{"formula": "AgAu2PdCa4(11-20) surface", "sg": "R-3m", "case": "5.0 Å slab", "xc": "hybrid DFT (HSE06)", "calculated band-gap energy [eV]": 0.00}